Cr3B2 (space group P4/mbm) / MACE-MPA-0 (machine-learned potential) / energy of formation -0.4 eV/atom
Ag1 La2 Ni2 (space group Cmmm) / MACE-MPA-0 (machine-learned potential) / energy of formation -0.4 eV/atom
Cd1 Pb2 S5 Sn2 (space group R$\bar{3}$m) / HSE / energy of formation -0.5 eV/atom
Ge2 Pb1 Si5 (space group Pmm2) / HSE (remark: doubtful: it includes the strain energy of another functional's geometry) / energy of formation 0.2 eV/atom
Co4 Ga3 Mg1 (space group P4/mmm) / TM (remark: doubtful: it includes the strain energy of another functional's geometry) / energy of formation -0.3 eV/atom
Sc3SnN2 (space group P63/mmc) / r²SCAN / energy of formation -1.7 eV/atom
Co4 Ni3 Pt1 (space group P2/m) / SCAN+rVV10 (remark: doubtful: it includes the strain energy of another functional's geometry) / energy of formation 0.0 eV/atom
Ge4 Ni6 Pt1 (space group P3m1) / GGA-PBEsol / energy of formation -0.3 eV/atom
Mg3 Se3 Te1 Zn1 (space group Pmm2) / GGA-PBEsol / energy of formation -1.0 eV/atom
Al3N2As (space group R32) / r2SCAN+rVV10 / energy of formation -0.7 eV/atom
Co3 Pt5 (space group Cmmm), ferromagnetically ordered / GGA-PBEsol / energy of formation -0.1 eV/atom
Ba2 Ca1 O6 Se1 (space group Fm$\bar{3}$m) / MACE-MPA-0 (machine-learned potential) / energy of formation -2.3 eV/atom
Cu3Co (space group Immm) / r²SCAN / energy of formation 0.2 eV/atom
cotunnite-type SnCl$_2$, relaxed from Pnma / r2SCAN+rVV10 / energy of formation -1.2 eV/atom; vs measured: formation enthalpy -1.1679 eV/atom (298 K, EMF measurements)
Nb1 Pt1 S6 Ta1 (space group Cm) / LDA (remark: doubtful: it includes the strain energy of another functional's geometry) / energy of formation -0.9 eV/atom
Fe2Pt3Ni2 (space group C2/m) / HSE (remark: doubtful) / energy of formation -0.4 eV/atom